Calculated properties

Within PBE, Ag₂Te₂S₅ (P1, #1) (ISPIN = 1) is found to have a volume of 28.9 A^3/atom.